Calculated properties

| Formula | Space group | Functional | Remark | B0 [GPa] |
|---|---|---|---|---|
| ZrPdSi3 | P2/m | PET-OMat-S (machine-learned potential) | - | 133 |
| AgCu3Se8Si2Zn2 | C2, No. 5 | PET-OMAD-S (machine-learned potential) | - | 68 |
| HgS2SeZn2 | P3m1, No. 156 | DFT (PBEsol) | - | 65 |
| C11H20P2O3 | P1, No. 1 | r²SCAN+D3(BJ) | doubtful: the cell isn't fully relaxed | 8 |
| Cd2Hg2Te3S | P1 | PET-OMAD-S (machine-learned potential) | - | 44 |
| Ge2MnNiY | I-4m2, No. 119 | PET-OMat-S (machine-learned potential) | - | 92 |
| SrZnGe2O6 | R-3 | MACE-MPA-0 (machine-learned potential) | - | 106 |
| CoNi5Pd3Pt | Pm, No. 6 | PET-OMat-S (machine-learned potential) | - | 187 |
| NaO2Ta | P63/mmc, No. 194 | MACE-MPA-0 (machine-learned potential) | - | 171 |
| Cd3S3TeZn | P3m1, No. 156 | Stillinger-Weber (force field) | - | 70 |
| PtCo2Cu2Al5 | C2/m | MACE-MPA-0 (machine-learned potential) | - | 142 |
| Ni4Re | I4/m, No. 87 | DFT (PBEsol) | - | 276 |